{"formula": "CuPt2Co", "sg": "R3m, No. 160", "xc": "r2SCAN meta-GGA", "magnetic moment [μB per atom]": 0.6}
{"formula": "Cu2CeLiP2", "sg": "P-3m1, No. 164", "xc": "PBEsol+SOC", "magnetic moment [μB per atom]": 0.1}
{"formula": "Mn2PuSi2", "sg": "I4/mmm, No. 139", "xc": "DFT-LDA", "magnetic moment [μB per atom]": 1.6}
{"formula": "Co3FeGe (0 1 0)", "sg": "Cmcm, No. 63", "case": "d_slab = 14.1 Å", "xc": "DFT (PBEsol)", "magnetic moment [μB per atom]": 1.2}
{"formula": "Fe3As", "sg": "P63/mmc", "xc": "r2SCAN+rVV10", "magnetic moment [μB per atom]": 2.1}
{"formula": "Rb2OsCl4Br2", "sg": "I4/mmm", "case": "(101) surface, 11.6 Å film", "xc": "DFT (PBEsol)", "magnetic moment [μB per atom]": 0.2}
{"formula": "Ni3CoRu2 (11-20)", "sg": "P3m1, No. 156", "case": "d_slab = 3.9 Å", "xc": "DFT (PBEsol)", "magnetic moment [μB per atom]": 0.6}
{"formula": "RhMnTiGe (1 1 0)", "sg": "F-43m, No. 216", "case": "d_slab = 12.6 Å", "xc": "rev-vdW-DF2", "magnetic moment [μB per atom]": 0.2}
{"formula": "NdPtIn", "sg": "P-62m", "case": "(10-10) surface, 6.5 Å film", "xc": "DFT (PBEsol)", "magnetic moment [μB per atom]": 1.2}
{"formula": "Ir3Cr", "sg": "Pm-3m, No. 221", "xc": "PBEsol+SOC", "magnetic moment [μB per atom]": 0.3}
{"formula": "GaMn2W (1 1 0)", "sg": "P4/mmm, No. 123", "case": "d_slab = 6.3 Å", "xc": "DFT (PBEsol)", "magnetic moment [μB per atom]": 0.6}
{"formula": "IrTiSc", "case": "(001)-oriented slab, ~8 Å thick, indexed on the ordered crystal's axes, outermost Sc replaced by Y", "xc": "HSE06 hybrid DFT", "magnetic moment [μB per atom]": 0.2}